Simulation summary

4H-ZnS (space group P63mc), temperature: 300 by HSE06 => largest principal value of the lattice thermal conductivity tensor at room temperature (HSE06, phonon BTE) 30.61 W/mK, isotopically pure mean κ$_{L}$ at room temperature (HSE06, BTE) 32.48 W/mK, 4ph share of the total scattering rate of heat-carrying phonons at room temperature (HSE06 phonon BTE) 17.0 %, MFP below which phonons contribute 50% of κ$_{lat}$ at room temperature (HSE06, BTE) 338.0 nm, 300 K lattice thermal conductivity (LTC) along a from the Peierls–Boltzmann equation using HSE06 30.61 W/mK, HSE06 phonon thermal conductivity in the b direction at room temperature from Boltzmann transport theory 30.61 W/mK; vs experimental value: ZnS (wurtzite, P63mc): thermal conductivity 27 W/(m K) (in the basal plane)